Computed values

With r²SCAN, we obtain for Al on Ge's site next to C on Ge's site in diamond-cubic Ge (Fd-3m) (at the measured lattice, charge -1, atom: Ge with 3 Ge at 2.44 to 2.47 Å and 1 Al at 2.50 Å, 2.5 Å from the defect) a ground-state partial charge on germanium from Bader analysis of -0.44 e and a Δq_Bader(Ge) relative to the pristine bulk of -0.44 e.
Calculations on Zn on Ge's site in rutile GeO2 (P42/mnm) (charge -2, atom: Ge with 6 O at 1.81 to 1.93 Å, 2.8 Å from the defect) with r²SCAN yield a ground-state partial charge on germanium from Bader analysis of 2.59 e and a Δq_Bader(Ge) relative to the pristine bulk of 0.01 e.